Q: What does DFT (r2SCAN) give for fluorine substituting for oxygen in amorphous indium gallium zinc oxide (In:Ga:Zn = 4:1:1) (O site originally coordinated by Ga (2.07 Å) and three In (2.18, 2.19 and 2.20 Å)) (remark: a learned potential made the glass; not checked against measurements; one site in one model)?
A: The reaction energy ΔE for V_O (charge +2) + ½F2 → filled site (charge +1) with EF at the conduction band minimum (negative if favourable) is -4.22 eV.

Task: estimate the RPBE ΔSCF on r2SCAN+rVV10 geometries result for a surface Ni atom (bonded to 6 Al and 4 Ni, and to Si of the adsorbate; 0.1 Å below the adsorbate-free surface's top heavy atom) beside reacted SiMeCl3 (split into CH3Cl2Si (on Ni) and Cl (on Al and Ni)) on bare NiAl(110) (coverage 1.08 per nm²) (remark: its lab check passed, but had no case like this; other products may be lower).
Answer: BE(Ni 2p3/2) relative to the Fermi edge with single-line experimental calibration 853.48 eV and XPS chemical shift of Ni 2p3/2 from the substrate component 0.61 eV

Q: What does r2SCAN on r2SCAN+rVV10 geometries give for a free-standing (0001) film of 3 cation layers cut from wurtzite (P63mc) ZnO (2×2 cell, with 2 × (F⁻ added on the positive face and H⁺ added on the negative face) per 36 Å² cell) (remark: not checked against measurements)?
A: The γ_surf (mean of both faces, relative to the crystal and free HF at 0 K) is 0.32 J m-2 and the energy above the bulk hexagonal wurtzite phase (P63mc) plus free HF at 0 K is 119.0 meV per cation.

Q: What does hybrid DFT (HSE06) give for Ge incorporated on the Ti sublattice in anatase TiO2 (charge +1, spin 1/2, about Cs symmetry, nucleus: Ti with 6 O at 1.87 to 2.30 Å, 2.3 Å from the atom with the most spin)?
A: The principal titanium-47 hyperfine parameter closest to zero is 1.50 MHz, the principal titanium-47 hyperfine parameter of intermediate magnitude is 1.54 MHz, the principal value of A(⁴⁷Ti) with the largest magnitude is 1.61 MHz and the a_iso^core(⁴⁷Ti) is -0.45 MHz.

Q: What does DD-PBE0 on HSE06 geometries give for a Sc interstitial defect in diamond cubic Si (space group Fd-3m) (charge +2, spin 1/2, about C3v symmetry, nucleus: Si with 4 Si at 2.35 Å, 5.97 Å from the atom with the most spin, mean of 3 alike) (remark: the isotropic part lacks core polarization)?
A: The A_iso(²⁹Si) is -14.3 MHz and the anisotropic ²⁹Si hyperfine constant b (A∥ = a + 2b) is -0.61 MHz.

Task: estimate the LAK ΔSCF on r2SCAN geometries result for an In atom (neighbours O at 2.16, 2.24, 2.24, 2.24, 2.26 and 2.40 Å; H at 1.86 Å; nearest metal In at 3.06 Å; 1.86 Å from the defect) at interstitial H (charge -1; as H on metal; nearest metals In at 1.9 Å, In at 1.9 Å, Zn at 2.7 Å, In at 3.2 Å and In at 3.3 Å) in amorphous 3:2:1 indium-gallium-zinc oxide (remark: not checked against measurements; a learned potential made the glass; usually not the lowest form at this charge; without the cell's charged background, about 0.2 eV higher per unit of positive charge).
Answer: In 3d core-level binding energy shift relative to the In average in the defect-free film -0.28 eV

Q: What does ωB97M-V//ωB97X-D3(BJ) give for the gas-phase abstraction reaction of SiH3N(CH3)2 with CH3 to give SiH3N(CH2)(CH3) and CH4 (remark: this method missed its lab check on activation energies)?
A: The enthalpic barrier at 298 K from infinitely separated reactants along the doublet reaction path is 36.9 kJ mol⁻¹.

Task: estimate the PBE0-D3(BJ)//ωB97X-D3(BJ) result for the gas-phase dissociative electron attachment e⁻ + ZrCpF3 → ZrF3 + Cp⁻ (remark: not checked against measurements).
Answer: thermochemical threshold at 0 K 2.36 eV

Q: What does DFT (r2SCAN) give for heavily phosphorus-doped SiGe (F-43m, 1.5×10²¹ dopant atoms/cm³ on 6.25% of the silicon sites) (neutral dopants arranged periodically in an ordered alloy, fixed undoped r2SCAN cell, without spin-orbit interaction) (remark: the same calculation in HSE06 missed its lab check)?
A: The theoretical band-gap change ΔEg for jellium electron doping of the pure host to the same carrier concentration is -0.017 eV.

Q: What does r2SCAN+rVV10 give for Al0.67Sc0.33N in the sodium chloride structure with Mg occupying 12.5% of the cation positions and 4.17% of the N positions left vacant to balance the charge (unstressed, disorder represented by a single Al26Sc16Mg6N46 quasirandom cell)?
A: The volume per cation is 19.37 Å^3.

Task: estimate the harmonic transition-state theory on r2SCAN+rVV10//rev-vdW-DF2 result for the reaction SiHCH2CHCH2* → CH2CHCH2* + SiH* on Si-terminated IrSi(011) (axes b < a < c) (remark: the same calculation in rev-vdW-DF2 missed its lab check on barriers).
Answer: base-10 logarithm of the forward reaction rate constant in s⁻¹ at 200 °C 5.0, base-10 logarithm of the forward reaction rate constant in s⁻¹ at 300 °C 6.7, base-10 logarithm of the forward reaction rate constant in s⁻¹ at 400 °C 7.8 and log10 of the site-normalized backward rate constant in s⁻¹ at unit coverages, 300 °C 7.6

Task: estimate the r2SCAN on r2SCAN+rVV10 geometries result for reacted ZnEt2 (split into C2H5Zn (on Rh) and C2H5 (on Rh)) on clean (111) surface of rhodium (coverage = 1.01/nm2) (remark: other products may be lower).
Answer: Φ (with adsorbate) 4.59 eV

Task: estimate the HSE06 on r2SCAN+rVV10 geometries result for H⁺ bound to O at the 180° (010) domain wall in orthorhombic Pca2_1 HfO2 (with the tetragonal pattern reversed and the polar layers in register, which is locally Pbca, charge +1, defect at (0.25, 0.75, 0.25) of the non-polar parent's cell, 3-fold O site, one defect per 53 Å² of wall, wall moving with oxygen staying in its cation tetrahedron) (remark: not checked against measurements).
Answer: energy barrier for moving the defect-free domain wall over the same wall area 1.934 eV

Q: What does r2SCAN+rVV10 give for tetragonal (P42/nmc) HfO2 (clamped to the polar phase's (111) plane at 0% biaxial strain, in its own lowest orientation)?
A: The density ρ is 10.601 g cm⁻³ and the effective IR-active phonon frequency is 143 cm⁻¹.

Q: What does r2SCAN+rVV10 give for a P atom (in F4P; bonded to 4 F, and to O of the surface) of reacted PF5 (split into F4HOP (with OH from the slab, with no bond to the surface) and F (on Si)) on (101) surface of α-cristobalite SiO2 with a single-silanol density of 4.9 nm⁻² (coverage = 0.61/nm2) (remark: other products may be lower)?
A: The smallest bond length d(P–F) is 1.55 Å, the maximum P–F bond length is 1.61 Å, the bond length between adsorbate P and surface O is 1.57 Å and the vertical distance above the highest heavy atom of the adsorbate-free surface is 2.6 Å.

Q: What does PBE0-D3(BJ)/SMD//B3LYP-D4 give for the splitting of Zn(OH)(H2O)2-OIn(OH)2(H2O) at the Zn-O linkage by aqueous HCl etchant (cluster model for IGZO, ITO and other In, Ga, Zn or Sn oxides) (extra explicit H2O: 3, etchant: 1 mol/L, preassociated, pathway: metal binds incoming ligand first) (remark: this method missed its lab check; the metal has fewer neighbors than in many solids, so may react far more easily than its film; the metal may hold too few waters; ωB97M-V's barriers on metals are below measured ones; forms with a further bridge, which can be much lower, were left out)?
A: The effective activation Gibbs energy at 25 °C (maximum rise above the lowest preceding minimum, reactants included) is 31.5 kJ mol⁻¹ and the base-10 logarithm of the per-bond Eyring rate in s⁻¹ at 25 °C and a pre-associated etchant concentration of 1 mol L⁻¹ is 7.3.

Task: estimate the r2SCAN+rVV10 result for an N atom (bonded to 2 C and Zr, and to Mg of the surface; one of 3 alike) of intact adsorbed ZrCp(NMe2)3 on clean MgO(100) (coverage = 0.71/nm2) (remark: a bond of the surface opens).
Answer: N-C bond distance 1.46 Å, N-Zr bond distance 2.21 Å, bond length between adsorbate N and surface Mg 2.36 Å and vertical distance above the highest heavy atom of the adsorbate-free surface 2.5 Å

Q: What does harmonic transition-state theory on optB88-vdW//rev-vdW-DF2 give for the reaction Ti(N(CH3)2)3(NH2)(Cp)* + H* → Ti(N(CH3)2)2(NH2)(Cp)* + HN(CH3)2* on N/Ti-terminated TiN(100) (remark: the same calculation in rev-vdW-DF2 missed its lab check on barriers; the saddle is only one stage's, and another may be higher; DFT didn't follow the whole path)?
A: The log10 of the forward rate constant in s⁻¹ at 200 °C, per site at unit coverages is 2.4, the log10 of the forward rate constant in s⁻¹ at 300 °C, per site at unit coverages is 4.3, the log10 of the forward rate constant in s⁻¹ at 400 °C, per site at unit coverages is 5.6 and the log10 of the site-normalized backward rate constant in s⁻¹ at unit coverages, 300 °C is -11.2.

Q: What does DFT (PBEsol) give for MnP-type NiSi (space group Pnma) (r2SCAN structure, axes b < a < c)?
A: The average Fermi velocity is 7.23 ×10⁵ m/s.

Task: estimate the DFT (r2SCAN) result for a Zn atom (bonded to 4 O; 3.83 Å from the defect) at interstitial H (charge -1; as H on metal; nearest metals Ga at 1.7 Å, Ga at 2.0 Å, Zn at 2.9 Å, Ga at 2.9 Å and Ga at 3.4 Å) in reduced-density amorphous InGaZnO4 (ρ = 5.53 g cm⁻³) (remark: such values missed their lab check; a learned potential made the glass; usually not the lowest form at this charge; includes a lasting rearrangement of the glass).
Answer: electric quadrupole interaction constant C_Q(⁶⁷Zn) -19.4 MHz and electric-field-gradient (EFG) asymmetry η 0.20

Task: estimate the PBEsol + a Boltzmann size-effect model result for orthorhombic RhSi (no grain boundaries, completely diffuse surface scattering, orientation average) (remark: not checked against measurements; its bulk resistivity comes from a calculation that missed its lab check).
Answer: square-wire resistivity at 295 K and 5 nm linewidth 248 micro-ohm cm, square-wire resistivity at 295 K and 10 nm linewidth 183 micro-ohm cm, square-wire resistivity at 295 K and 20 nm linewidth 150 micro-ohm cm and square-wire resistivity at 295 K and 50 nm linewidth 132 micro-ohm cm

Q: What does PBE0-D3(BJ)//ωB97X-D3(BJ) give for the gas-phase ion-pair formation e⁻ + GaH2(SiMe3) → GaH2⁻ + SiMe3⁺ + e⁻ (remark: not checked against measurements)?
A: The thermochemical threshold at 0 K is 7.97 eV.

Task: estimate the RPBE + defect scattering theory result for a Sb substitutional in Mo (space group Im-3m).
Answer: dilute-limit defect resistivity per at.% 6.57 μΩ cm per at.%

Q: What does rev-vdW-DF2 give for the dissociation of adsorbed COOH into adsorbed CO and OH on the Si-terminated CoSi2(111) surface?
A: The d(C–O) at the transition state for the bond being cleaved is 1.48 Å, the ν_imag of the transition state (magnitude, slab frozen) is 166 cm⁻¹, the net adsorbate charge at the transition state from Bader analysis is -0.65 e and the zero-point vibrational energy correction to the forward reaction barrier is -0.07 eV.